Computed values

Crystal & System & Theory & Remark & Energy of the pre-reaction complex relative to the gas-phase molecule and the bare glass [eV] \\
\hline
B- and P-doped silica glass with B:P:Si = 3:2:14 (simulated as Si$_{28}$B$_{6}$P$_{4}$O$_{75}$) & reaction B-O + HBr → B-Br + H-O of one molecule with one B-O bond, at one 1.37 Å bond of the attacked BO3 unit, selected for low transition-state energy, the leaving O bridging 1 B and 1 Si at an angle of 118° & r²SCAN+rVV10 & not checked against measurements; the glass is a bond-switching model & -0.41 \\
a-Hf$_{2}$Si$_{2}$O$_{5}$N$_{2}$ & reaction Si-N + H2 → Si-H + H-N of one molecule with one Si-N bond, a single 1.69 Å bond taken as typical, Si under attack has 2 Si–O and 2 Si–N bonds, leaving N bridges 3 Si with angles of 120° and 151° to the attacked bond & r²SCAN on r²SCAN+rVV10 geometries & not checked against measurements; a learned potential made the glass; the search is unsure in glasses with a metal & -0.17 \\